Al₄NiPtRu₂ (P4/mmm), (110)-oriented surface, 6.4 Å film by r2SCAN+rVV10 → vacuum work function 4.92 eV
InScYN₃ (P2/m) by HSE06 → computed largest eigenvalue gap in the neighborhood of the Fermi level 2.160 eV, computed highest occupied to lowest unoccupied eigenvalue gap 2.160 eV
Cr₂CoSe₄ (C2/m), (110)-oriented surface, 3.4 Å film by HSE06 → net magnetization 1.00 Bohr magnetons per atom
Ga₅InSr₃Ba₂ (P6̄m2), neutral Ga vacancy (V_Ga) (3-fold site), 33-atom cell, from the pure elements by HSE06 (remark: doubtful: it includes the strain energy of another functional's geometry) → energy of formation 1.29 eV
barium hexafluorosilicate (R3̄m), (112̄0)-oriented surface, 10.8 Å film by HSE06 → electron affinity χ 1.13 eV
Sn₃Ta₂Se₁₀ (P1̄), substitutional In on the Sn site (In_Sn) (site 1 of 2), 1 in 6 by HSE06+D3(BJ) → mean density of states in a window of roughly ±0.4 eV centred on E_F 0.177 states/eV per atom
CoTa₅ (C2/m), (100)-oriented surface, 9.6 Å film by PBEsol → mean density of states in a window of roughly ±0.2 eV centred on E_F 1.216 states/eV per atom, spin polarization P close to the Fermi level 7.65 %, maximum atom-resolved spin moment 0.607 μB
ZrNiPt7 (Fmm2) by N12 (remark: doubtful: it includes the strain energy of another functional's geometry) → E_form -0.48 eV atom⁻¹
Ni2AgIn2, (11-20) film, about 9 Å thick by PBEsol → lattice parameter a 5.241 Å, b-axis length 7.413 Å, mean nearest-neighbour (NN) spacing 2.555 Å, thickness between the outermost atoms 6.853 Å
PtFe₂B₂ (P4/mbm) by PBEsol+DMFT → maximum PM-phase persistent d-shell moment 1.333 μB, largest instantaneous d-shell magnetic moment 2.147 μB, m*/m_band 2.893
ordered W₀.₄Mo₀.₆S₁.₂Se₀.₈ (Cm), neutral Mo vacancy (V_Mo) (site 1 of 3), 30-atom cell by r2SCAN+D3(BJ) → mean radial shift ⟨Δr⟩ of the defect's first neighbours (negative if inward) 0.010 Å, maximum displacement of a host atom from its unrelaxed position 0.244 Å
CuAuBa₂ (Amm2), (110)-oriented surface, 9.7 Å film by r²SCAN → vacuum work function 2.36 eV
ordered SnS₁.₅Te₀.₅, two-dimensional (2D) nanosheet by HSE06 → E_vac − E_VBM 6.46 eV
W₅Nb₂C₇ (P6̄m2) by r²SCAN → E_form -0.24 eV atom⁻¹
FeNaFr₂Cl₆ (Fm3̄m), neutral interstitial O (Oᵢ), 30-atom cell by r²SCAN → net spin magnetisation per cell 17 μB, maximum atom-resolved spin moment 4.072 μB
stannite copper zinc germanium selenide (I4̄2m), substitutional In on the Zn site (In_Zn), 1 in 4 by r²SCAN → substitution energy 0.80 eV
diniobium carbide (P3̄m1), substitutional Ga on the Nb site (Ga_Nb), 1 in 18 by optB86b-vdW → mean density of states in a window of roughly ±0.4 eV centred on E_F 0.477 states/eV per atom
ordered PbTe₀.₂Se₀.₈ (P1̄) by MS0 → computed bandgap 0.58 eV
SrHN (Cmcm) by SCAN (remark: doubtful: it includes the strain energy of another functional's geometry) → E_form -0.85 eV atom⁻¹
HfTaSe (P4/nmm), sheet, 3 layers by r2SCAN+D3(BJ) → vacuum work function 4.01 eV
cobalt diselenide (Fd3̄m), (001)-oriented surface, 9.6 Å film by HSE06 → computed bandgap 0.00 eV [measured: bulk CoSe2 (pyrite, Pa-3): band gap = 0 eV (a metal, no gap)]
Zn₁₃Fe (C2/m), substitutional Ga on the Zn site (Ga_Zn) (site 1 of 5), 3.85% Ga by r²SCAN → lattice parameter a 10.62 Å, b-axis length 7.573 Å, lattice parameter c 4.934 Å, average bond length at the dopant site (12 nearest neighbors) 2.680 Å, change in average atomic volume 0.230 %
Ir₁₀Pd₂Sc₃La₆Sb₉ (P2), far pair by HSE06 → mean density of states in a window of roughly ±0.4 eV centred on E_F 0.421 states/eV per atom
SnNiRhLaAs (P4/nmm) by PBEsol → E_form -0.83 eV atom⁻¹